Task: estimate the r²SCAN result for Mn<sub>Sc</sub> (4-fold site) in Al<sub>3</sub>Sc<sub>3</sub>N<sub>2</sub>O<sub>6</sub> (C2/m, monoclinic) (sublattice concentration 1/6).
Answer: calculated largest energy gap near the Fermi level 1.681 eV and calculated E<sub>gap</sub> (HOMO-LUMO) 0.809 eV

Q: What does HSE06 give for V<sub>S</sub><sup>0</sup> (site 3 of 6) in Zn<sub>3</sub>CdS<sub>3</sub>Se (P3m1, trigonal) (48-atom host supercell)?
A: The calculated largest energy gap near the Fermi level is 1.867 eV and the calculated E<sub>gap</sub> (HOMO-LUMO) is 1.867 eV.